Computed values

Within r2SCAN + T-matrix and Boltzmann transport, Fe on Si's site in 3C-SiC in F-43m (charge +1, 1 unpaired electron, no free-carrier scattering, 1e20 defects/cm³) (remark: this method missed its lab check on dopants that give free carriers; leaves out scattering by the defect's spin or reorientation) is found to have an average phonon-defect scattering rate at 2 THz due to the mass difference only of 0.070 ns⁻¹, an average phonon-defect scattering rate at 3 THz due to the mass difference only of 0.42 ns⁻¹, an average phonon-defect scattering rate at 4 THz due to the mass difference only of 1.7 ns⁻¹, an average phonon-defect scattering rate at 6 THz due to the mass difference only of 21 ns⁻¹, an average phonon-defect scattering rate at 8 THz due to the mass difference only of 100 ns⁻¹ and an average phonon-defect scattering rate at 12 THz due to the mass difference only of 41 ns⁻¹.